Computed values

With DFT-PBEsol, we obtain for Hf2Ta2V3C7 in R-3m a density of states within about 0.4 eV of the Fermi level of 0.415 states/eV per atom. With DFT-r2SCAN, we obtain for monoclinic Al$_{6}$B$_{2}$CIn$_{3}$ in C2/m, monoclinic a density of states within about 0.4 eV of the Fermi level of 0.308 states/eV per atom, a shear modulus (Hill average) of 32.22 GPa, a Young's modulus (Hill average) of 83.94 GPa, a highest zone-centre vibration of the computed cell of 737.2 cm⁻¹, a Poisson's ratio (Hill average) of 0.302 and a longitudinal speed of sound in a polycrystal of 5.170 km/s. With DFT-r2SCAN, we obtain for a Bi$_\text{Zr}$ center (site 1 of 2) in trigonal N$_{6}$NbTi$_{3}$Zr$_{2}$ in P3m1, trigonal (1 in 8) a density of states within about 0.4 eV of the Fermi level of 0.383 states/eV per atom. Calculations on a Li$_\text{Co}$ center in full-Heusler Co$_{2}$MnSi (1 in 16) with HSE12s yield a density of states within about 0.4 eV of the Fermi level of 0.421 states/eV per atom, a spin polarisation near the Fermi level of -41.38 %, a net spin moment of the cell of 49.13 μB and a largest spin moment on one atom of 3.812 μB. With DFT-PBEsol, we obtain for tetragonal Zn$_{3}$Zr$_{2}$ in P4/mbm, tetragonal a density of states within about 0.4 eV of the Fermi level of 0.511 states/eV per atom. With SG4, we obtain for monoclinic AgPd$_{5}$ in C2/m, monoclinic a density of states within about 0.4 eV of the Fermi level of 1.474 states/eV per atom. Calculations on PtPd3Au2 in P4/mmm with HSE12s yield a density of states within about 0.4 eV of the Fermi level of 0.751 states/eV per atom. With DFT-PBEsol, we obtain for a V$_\text{Zn}^{×}$ center (9-fold site) in triclinic Ga$_{3}$Sr$_{3}$Zn$_{8}$ in P$\bar{1}$, triclinic (28-atom cell) a density of states within about 0.4 eV of the Fermi level of 0.416 states/eV per atom. With r2SCAN+rVV10, we obtain for a neutral V-on-Cr antisite (next to 8 Cr) in V3Cr5 in Im-3m (32-atom cell) a density of states within about 0.4 eV of the Fermi level of 0.814 states/eV per atom. With DFT (LDA), we obtain for Mg5LaAg4 in P4/mmm a density of states within about 0.4 eV of the Fermi level of 0.434 states/eV per atom. Calculations on HfPt8 in I4/mmm with BLYP yield a density of states within about 0.4 eV of the Fermi level of 0.857 states/eV per atom. With DFT-HSE06, we obtain for an As$_\text{Si}$ center in C54-Si$_{2}$Ti (1 in 24) a density of states within about 0.4 eV of the Fermi level of 0.270 states/eV per atom. Calculations on a neutral O vacancy (next to 2 Cu and 1 Hf) in CuInHfO4 in Pmc21 (28-atom cell) with DFT-PBEsol yield a density of states within about 0.4 eV of the Fermi level of 0.201 states/eV per atom. Calculations on an Au$_\text{i}^{×}$ center in tetragonal AgAuBaGe$_{2}$ in I$\bar{4}$m2, tetragonal (25-atom cell) with DFT-HSE06 yield a density of states within about 0.4 eV of the Fermi level of 0.297 states/eV per atom. Calculations on rhombohedral C$_{4}$MoTi$_{6}$V in R3m, rhombohedral with MGGAC yield a density of states within about 0.4 eV of the Fermi level of 0.661 states/eV per atom. Calculations on a V$_\text{Y}^{×}$ center in trigonal AlSiY in P31m, trigonal (54-atom cell) with DFT (LDA) yield a density of states within about 0.4 eV of the Fermi level of 0.440 states/eV per atom. Calculations on a Pt$_\text{Ni}$ center in tetragonal NiRhSi$_{2}$ in P4mm, tetragonal (1 in 8) with HSE03 yield a density of states within about 0.4 eV of the Fermi level of 0.266 states/eV per atom. With DFT (LDA), we obtain for hexagonal GaSiTi$_{6}$ in P$\bar{6}$m2, hexagonal a density of states within about 0.4 eV of the Fermi level of 1.017 states/eV per atom. With DFT-PBEsol, we obtain for a neutral Cu vacancy in Pd3Au4Cu in C2/m (32-atom cell) (remark: doubtful: the average over energy may be far from the value at the Fermi level itself, and can even change the other way) a density of states within about 0.4 eV of the Fermi level of 0.637 states/eV per atom. Calculations on a Zn$_\text{Ni}$ center in cubic La$_{6}$NiSn$_{2}$ in Fm$\bar{3}$m, cubic (1 in 4) with DFT-HSE06 yield a density of states within about 0.4 eV of the Fermi level of 0.846 states/eV per atom. With DFT (LDA), we obtain for Hg substituting for In (next to 2 N) in In5NAs4 in Imm2 (1 in 15) a density of states within about 0.4 eV of the Fermi level of 0.262 states/eV per atom. With DFT-r2SCAN, we obtain for a Cd$_\text{Al}$ center (next to 10 Al and 2 Si) in tetragonal Al$_{8}$Si in I4/mmm, tetragonal (1 in 64) a density of states within about 0.4 eV of the Fermi level of 0.380 states/eV per atom. Calculations on a Pd$_\text{La}^{×}$ center in hexagonal IrLa$_{3}$Pd$_{2}$Sn$_{3}$ in P$\bar{6}$2m, hexagonal (27-atom cell) with r2SCAN+SOC yield a density of states within about 0.4 eV of the Fermi level of 0.492 states/eV per atom. With DFT-PBEsol, we obtain for tetragonal Nb$_{2}$Pd$_{9}$Sb in P4/mmm, tetragonal a density of states within about 0.4 eV of the Fermi level of 0.717 states/eV per atom.